With PBE0-D3(BJ), we obtain for the gas-phase reaction CH3CH2CHCH2 → CH2CHCH2 + CH3 a ΔH$_{rxn}$ at 298 K of 302.1 kJ mol⁻¹ and an entropy change on reaction at a temperature of 298 K and a pressure of 1 bar of 160 J/(mol K).
With r²SCAN + SOC + Boltzmann transport with a constant relaxation time, we obtain for LaPdCd (space group #189) (relaxed using the r2SCAN functional) (remark: the same calculation in r2SCAN missed its lab check on Hall coefficients for a constant mean free path) an ordinary Hall coefficient for B ∥ a and ω$_{cτ}$ ≪ 1 at 295 K (R$_{H}$ < 0 for electrons) of -3.72 ×10⁻¹⁰ m³/C, an ordinary Hall resistivity per unit field ρ$_{H}$/B at 295 K for weak B along c (negative for electron-like conduction) of -1.08 ×10⁻¹⁰ m³/C and a 295 K ordinary Hall coeff. (low field, avg. over directions, − for electrons, + for holes) of -2.84 ×10⁻¹⁰ m³/C.